Computed values

1. Nb8Ge (niobium germanide) (Fmmm, orthorhombic), (110) face, 8.3 Å film: HSE density of electronic states g(E) within roughly 0.2 eV on either side of the Fermi level 0.675 states/eV per atom
2. ThIrAl (P31m), Ni substituting for Ir (next to 3 Al and 6 Th), 1 in 9: LDA (remark: doubtful: it includes the strain energy of another functional's geometry) ΔE_sub 1.06 eV